Simulation summary

ordered In₀.₅Ga₀.₅Te [No. 187], P substitutional on Te (P_Te) (next to 3 Ga), 1-in-16 replacement by PBE+D3 → calculated energy gap between occupied and unoccupied states 0.000 eV
ordered GaAs₀.₂₅P₀.₂₅Sb₀.₅ [No. 6], Se substitutional on P (Se_P), 1-in-4 replacement by DFT (LDA) → calculated energy gap between occupied and unoccupied states 0.000 eV
Cd2AsI [R3m] by DFT-PBEsol → calculated energy gap between occupied and unoccupied states 0.000 eV
4H-ZnS, Ga substitutional on Zn (Ga_Zn) (site 2 of 2), +1.6% biaxial strain in the (0001) plane, 1/16 doping by HSEsol → calculated energy gap between occupied and unoccupied states 0.000 eV
ordered Cd₀.₅Hg₀.₂₅Zn₀.₂₅Te [No. 156], Bi substitutional on Te (Bi_Te) (next to 3 Hg and 1 Zn), 1-in-16 replacement by DFT-PBEsol (remark: doubtful: the moment doesn't fit the electron count, so bands are partly filled on this k-mesh) → calculated energy gap between occupied and unoccupied states 0.000 eV
SnSi₂Ge₃ [No. 156], B substitutional on Si (B_Si) (site 1 of 2), x_B = 5.56% by DFT (LDA) → calculated energy gap between occupied and unoccupied states 0.000 eV
PbSiC₂ [No. 156], neutral Si vacancy (V_Si) (site 1 of 2), 32-atom host supercell by DFT-PBEsol (remark: doubtful: the moment doesn't fit the electron count, so bands are partly filled on this k-mesh) → calculated energy gap between occupied and unoccupied states 0.000 eV, calculated largest spacing between adjacent energy levels near the Fermi level 0.213 eV
Ga2AlPAs2 [Pm], neutral P-on-Al antisite (next to 1 As and 3 P), 24-atom cell by DFT-r2SCAN → calculated energy gap between occupied and unoccupied states 0.000 eV
ilmenite CdTiO₃, N substitutional on O (N_O), x_N = 16.7% by B3LYP → calculated energy gap between occupied and unoccupied states 2.109 eV, total spin magnetic moment of the cell 1 Bohr magnetons, maximum atom-resolved spin moment 0.547 Bohr magnetons
Si2GeSn [Cm] by revTPSS → calculated energy gap between occupied and unoccupied states 0.023 eV
SnMoS₄ [No. 187], Cl substitutional on S (Cl_S) (next to 3 Sn), x_Cl = 25% by DFT (LDA) → calculated energy gap between occupied and unoccupied states 0.000 eV
half-Heusler LaPtBi [F-43m] by DFT-PBE → calculated energy gap between occupied and unoccupied states 0.000 eV